## ThCr2Si2-type As2BaRu2
PBE results
density of states within about 0.4 eV of the Fermi energy: 0.397 states/eV per atom

## rock-salt ZrN in Fm-3m, (110) surface, 11.4 Å film
LDA (VWN) results
remark: doubtful: it includes the strain energy of another functional's geometry
surface energy: 3.03 J/m²

## Mo3SeS2Te3, sheet
PBE results
remark: doubtful: it includes the strain energy of another functional's geometry
mixing energy relative to isostructural MoSTe and MoSeTe sheets: 6.849 meV atom⁻¹

## In2SeS in R3m, sheet, 1 layer
r2SCAN+D3(BJ) results
average distance from each atom to its closest neighbor: 2.583 Å
height difference Δz between the highest and lowest atoms: 5.232 Å
a-axis lattice constant: 3.940 Å

## BaGaPtZn in R3m, no. 160, (11-20) slab, 8.8 Å slab
r2SCAN results
density of states within about 0.2 eV of the Fermi energy: 0.610 states/eV per atom

## O6Pb2VY in Amm2, no. 38, (010) slab, 9.3 Å slab
PET-OMat-S (machine-learned potential) results
surface energy: 0.56 J/m²

## ordered K0.75Na0.25H in Pm-3m, no. 221
PBEsol results
K0: 16 GPa

## BaSrZrSnO6 in F-43m
LDA results
remark: doubtful: the cell and its end members may not have kept one structure
mixing enthalpy with respect to Fm-3m Ba2ZrSnO6 and Fm-3m Sr2ZrSnO6: 3.810 meV atom⁻¹

## C3HfNZr3 in R3m, no. 160
PBEsol results
density of states within about 0.4 eV of the Fermi energy: 0.168 states/eV per atom

## ClCsHK in P4mm, no. 99, neutral H monovacancy (V_H), supercell size: 32 atoms, reference: pure elements
r2SCAN results
defect formation enthalpy ΔHf: 0.82 eV

## AgAl in P-6m2, no. 187, (11-20) slab, 5.8 Å slab
revPBE+D3(BJ) results
remark: doubtful: it includes the strain energy of another functional's geometry
surface energy: 1.69 J/m²

## Br6MgSn2 in P-31m, no. 162, (10-10) slab, 18.5 Å slab
PBEsol results
average distance from each atom to its closest neighbor: 2.726 Å
geometric slab thickness excluding atomic radii: 16.21 Å
shortest interatomic distance: 2.568 Å

## Ga4N6ScY in Cm, no. 8, Zn replacing Ga (Zn_Ga) (site 2 of 2), doped with 12.5% zinc
HSE06 results
calculated maximum bandgap in the neighbourhood of the Fermi energy: 3.229 eV
total spin moment per cell: 1 μB
maximum atom-resolved spin moment: 0.229 μB

## Bi2MnSe2Te2 in R-3m, no. 166
PBE+D3(BJ) results
a-axis lattice constant: 4.146 Å
cell parameter along the c axis: 39.37 Å
ρ_calc: 7.531 g cm⁻³
average distance from each atom to its closest neighbor: 2.899 Å
average layer spacing d_avg: 13.12 Å

## Al3BSb4 in P-43m, no. 215
MACE-MPA-0 (machine-learned potential) results
formation energy: 0.05 eV/atom

## PbSeSn4Te4 in I4mm, no. 107, (110) slab, 9.6 Å slab
PBE results
surface energy: 0.13 J/m²